First-principles data

Crystal  Case  Theory  Remark  Result
amorphous WO3 with 4.1 OH per nm² (a model of tungsten's native oxide), carrying the product of O-H* + Mo(MeCp)(CO)2(NO) → O-Mo(CO)2(NO)* + MeCpH  reaction Mo(CO)2(NO)* + H2 → Mo(CO)(NO)(H2)* + CO, 1.46 nm² supercell, gas pressure 10 Pa  transition-state theory on HSE06-D3(BJ)//r2SCAN+rVV10  not checked against measurements; one patch of a glass that a learned potential made; the precursor's own reaction is doubtful  Arrhenius activation energy for product desorption into the gas phase at 250 °C 0.12 eV; log10(k_des/s⁻¹) of the gaseous product at 250 °C 12.7
OH-terminated amorphous SiO2 (4.1 OH nm⁻²)  reaction [C7H5O2]* + HfCl4 → Cl* + [C7H5O2]HfCl3 at a full inhibitor layer of benzoic acid (bound by PhCOOH + OH* → C7H5O2* + H2O; 3.4 per nm²), 1.45 nm² supercell, gas pressure 10 Pa  transition-state theory on optB88-vdW//r2SCAN+rVV10  not checked against measurements; one patch of a glass that a learned potential made; the slab has a lower form; with estimated vibrations  Arrhenius activation energy for product desorption into the gas phase at 250 °C 1.12 eV; log10(k_des/s⁻¹) of the gaseous product at 250 °C 8.8
pristine Ru(0001)  reaction C11H19O2* + H2 → Hthd + H* at a full inhibitor layer of 2,2,6,6-tetramethyl-3,5-heptanedione (enol) (bound by Hthd → C11H19O2* + ½ H2; 1.9 per nm²), 1.57 nm² supercell, gas pressure 10 Pa  transition-state theory on optB88-vdW//r2SCAN+rVV10  r2SCAN+rVV10 missed its lab check on layers' densities and losses  Arrhenius activation energy for product desorption into the gas phase at 250 °C 1.39 eV; log10(k_des/s⁻¹) of the gaseous product at 250 °C 8.4
amorphous HfO2 with 6.7 OH per nm²  reaction O-H* + Ge2H6 → O-GeH3* + GeH4, 1.19 nm² cell, gas at 10 Pa  transition-state theory on HSE06-D3(BJ)//r2SCAN+rVV10  not checked against measurements; one patch of a glass that a learned potential made  Arrhenius activation energy for product desorption into the gas phase at 250 °C 0.45 eV; log10(k_des/s⁻¹) of the gaseous product at 250 °C 9.7
Cu2O(100) with 5.6 bridging OH/nm² standing in for copper's native oxide, carrying the product of the reaction O-H* + MoF6 → O-MoF5* + HF  reaction MoF5* + H2 → MoHF4* + HF, 1.43 nm² supercell, gas pressure 10 Pa  transition-state theory on r2SCAN+rVV10  not checked against measurements; other bonds change too; the precursor's own reaction is doubtful  Arrhenius activation energy for product desorption into the gas phase at 250 °C 0.69 eV; base-10 logarithm of the Arrhenius A factor for release of the gaseous product from the surface, in s⁻¹, at 250 °C 15.6; log10(k_des/s⁻¹) of the gaseous product at 250 °C 8.9
bare Cu(111)  reaction [C6H6N]* + Si(NCO)4 → NCO* + [C6H6N]Si(NCO)3 at a full inhibitor layer of aniline (bound by aniline → C6H6N* + ½ H2; 5.4 per nm²), 1.48 nm² cell, gas at 10 Pa  transition-state theory on optB88-vdW//r2SCAN+rVV10  not checked against measurements; a surface atom is drawn up, over an unknown barrier; the separated products may be too high; with estimated vibrations  Arrhenius activation energy for product desorption into the gas phase at 250 °C 0.91 eV; log10(k_des/s⁻¹) of the gaseous product at 250 °C 10.6
bare TiN(100)  reaction C4H3S* + H2 → thiophene + H* at a full inhibitor layer of thiophene (bound by thiophene → C4H3S* + ½ H2; 3.9 per nm²), 1.78 nm² cell, gas at 10 Pa  transition-state theory on r2SCAN+rVV10  this method missed its lab check on layers' densities and losses; other bonds change too  Arrhenius activation energy for product desorption into the gas phase at 250 °C 0.87 eV; base-10 logarithm of the Arrhenius A factor for release of the gaseous product from the surface, in s⁻¹, at 250 °C 16.9; log10(k_des/s⁻¹) of the gaseous product at 250 °C 8.6
wurtzite CoO(0001) with 5.7 bridging OH per nm² (a model of cobalt's native oxide)  reaction C4H12NOSi* + H* → C4H13NOSi at a full inhibitor layer of bis(dimethylamino)dimethylsilane (bound by SiMe2(NMe2)2 + H* → SiC4H12N* + C2H7N; 2.8 per nm²), 1.40 nm² cell  transition-state theory on HSE06-D3(BJ)//r2SCAN+rVV10  r2SCAN+rVV10 missed its lab check on layers' densities and losses  Arrhenius activation energy for product desorption into the gas phase at 250 °C 1.10 eV; log10(k_des/s⁻¹) of the gaseous product at 250 °C 8.8